According to r2SCAN, La4Au2In5 (space group P2/m, monoclinic) has a real part of the dielectric function at 633 nm of -6.9 and an absorptive part ε_2 of the complex permittivity for 633 nm light of 18.